DFT results

aqueous [Pb(C2H7NO)(H2O)3]²⁺, square pyramidal, singlet, ligand bound by 1 alcohol OH and 1 amine N, protonated at coordinated alcohol O; ligand, in any protonation state: ethanolamine | ωB97M-V/SMD//B3LYP-D4 with 12 explicit outer waters (remark: a structure keeps a stray imaginary mode) | combined IAO charge of all outer-sphere H2O molecules 0.30 e
the reaction CHNH2* → NH2* + CH* on Al-terminated θ-CuAl2(001) | rev-vdW-DF2 (remark: not checked against measurements) | surface reaction energy ΔE, each adsorbate in its own cell -0.83 eV
oxygen substituting for selenium in a free-standing black-phosphorus-like puckered GeSe monolayer | r2SCAN+rVV10 (remark: one charge is never the lowest in HSE06 (negative U); an unsure charge correction; such values missed their lab check) | E(−/2−) - E_VBM 1.59 eV | E_CBM - E(−/2−) 0.02 eV | vacuum-aligned ε(-1/-2) -3.40 eV
borophosphosilicate glass with three B and two P to 14 Si (modelled as Si28B6P4O75), reaction P-O + H2 → P-H + H-O of one molecule with one P-O bond, at one 1.58 Å bond picked for a low transition state, with the attacked P bonded to 4 O, and the leaving O to 1 P and 1 Si at an angle of 122° to the bond | PBE0-D3(BJ) on r2SCAN+rVV10 geometries (remark: not checked against measurements; the glass is a bond-switching model) | encounter complex energy relative to the infinitely separated molecule and glass -0.07 eV
gaseous Ga(OMe)⁺, doublet, cation of: methoxogallium | ωB97X-D3(BJ) | zero point energy (ZPE) 1.000 eV | lowest harmonic frequency 59 cm⁻¹ | max. harmonic vib. freq. 3154 cm⁻¹
rock salt-type Al0.75Sc0.25N:La (4.17% of cations), stress-free, one quasi-random Al34Sc12La2N48 cell | r2SCAN+rVV10 | effective coordination number of N 5.4 | mean bond length at N sites 2.087 Å
bcc Ta symmetric tilt GB (Σ57, rotation axis [-111], GB plane (871)) | DFT-r2SCAN (remark: not checked against measurements; may depend on the cell's size) | work of separation into two free surfaces 4.46 J m-2
vapor-phase ligand metathesis of In(CH3)3 with Al(CH3)2Cl giving In(CH3)2Cl and Al(CH3)3 | collision-limit rate theory on r2SCAN-D4//ωB97X-D3(BJ) (remark: not checked against measurements; no saddle was found, and the real rate may be far lower) | log10 of the upper-bound bimolecular rate constant in cm³/(molecule·s) at 100 °C (high-pressure limit) -11.2 | log10 of the upper-bound bimolecular rate constant in cm³/(molecule·s) at 200 °C (high-pressure limit) -10.9 | log10 of the upper-bound bimolecular rate constant in cm³/(molecule·s) at 300 °C (high-pressure limit) -10.7 | log10 of the upper-bound bimolecular rate constant in cm³/(molecule·s) at 400 °C (high-pressure limit) -10.6
amorphous multicomponent oxide with In, Ga and Zn cations in a mole ratio of 2:1:2, Zn atom (bonded to 4 O; 3.86 Å from the defect) at an O vacancy holding one H (charge +1; as H on metal; the missing O was bonded to 3 In and 1 Ga; nearest metals Ga at 1.8 Å, In at 2.4 Å, In at 2.5 Å, In at 2.5 Å and Ga at 3.6 Å) | DFT-r2SCAN (remark: such values missed their lab check; a learned potential made the glass) | nuclear quadrupole coupling constant C_Q of ⁶⁷Zn 18.3 MHz | electric-field-gradient (EFG) asymmetry η 0.82
otherwise clean Si(001)-2×1, reaction SiH2Cl* → SiHCl* + H* (decomposition of an adsorbed fragment; the group's H moves to a surface Si atom that is three or more bonds from its site, and its Si atom bonds to a surface Si atom that is two bonds from its site) at the two atoms of one dimer (Ge-SiH2Cl and Ge-Cl), 2.36 nm² cell | transition-state theory on RPBE//r2SCAN+rVV10 (remark: r2SCAN+rVV10 missed its lab check on barriers; a lower path may exist; other bonds change too) | lg(k/s⁻¹) at 400 °C 0.1 | lg(k/s⁻¹) at 600 °C 2.9 | lg(k/s⁻¹) at 800 °C 4.7 | lg(k/s⁻¹) at 1000 °C 5.9
(010) 180° domain wall in orthorhombic Pca21 HfO2, with the tetragonal pattern reversed and the polar layers shifted by half a cell, at +2% biaxial strain across the polar axis | r2SCAN+rVV10 | mean Hf bond length in the bulk-like region of a domain 2.163 Å | avg. Hf bond length, DW region 2.165 Å | d_mean(Hf) at the domain-wall-motion transition state 2.151 Å
chain-C6 adsorbed on Si-terminated Mo3Si(110), chain-C6: a chain of bare carbon atoms | RPBE//rev-vdW-DF2 (remark: the same calculation in rev-vdW-DF2 missed its lab check) | ΔE_form (ref. CH4(g) and H2(g)) 12.36 eV